Simulation summary

We ran one-shot HSE06 on r²SCAN+rVV10 orbitals and geometries on a slab model of the tetragonal ZrO2 (110) surface (P42/nmc, free-standing, 6 cation layers) (hkl in the 3.6 × 3.6 × 5.2 Å cell setting, O → 2 F substitution at a coverage of 2 per 26 Å² on each surface) (remark: not checked against measurements; it may have no barrier to the lower form; only metastable) and found that its surface energy (mean of both faces, relative to the crystal and free HF and H2O at 0 K) is -1.4 J/m2, its energy relative to the bulk monoclinic (P21/c) phase and free HF and H2O at 0 K is -276.4 meV per cation, its energy change from the bare film (per O replaced by 2 F, taking up HF and giving off H2O, negative if favorable) is -2.593 eV and its change in ionisation energy from the bare film (from the bulk band edge, mean of both faces) is 0.15 eV. When an isolated slab with 6 metal-atom layers built from bulk P21/c HfO2 in the (100) orientation (2 O replaced by NH on each surface per 27 Å² cell) is calculated with HSE06 on r²SCAN+rVV10 geometries (remark: not checked against measurements), the surface energy (mean of both faces, relative to the crystal and free NH3 and H2O at 0 K) is 2.7 J/m2, the energy relative to the bulk monoclinic (P21/c) phase and free NH3 and H2O at 0 K is 768.6 meV per cation and the energy change from the bare film (per O replaced by NH, taking up NH3 and giving off H2O, negative if favorable) is 0.759 eV. We ran one-shot HSE06 on r²SCAN+rVV10 orbitals and geometries on an isolated slab with 6 metal-atom layers built from bulk P21/c Hf0.5Zr0.5O2 in the (001) orientation (alternating Hf/Zr atomic layers, clean surfaces) (remark: not checked against measurements) and found that its surface energy (mean of both faces) is 1.5 J/m2, its energy relative to the bulk monoclinic (P21/c) phase is 427.2 meV per cation and its energy of the crystal that it was cut from relative to the bulk monoclinic (P21/c) phase is 0.1 meV per cation.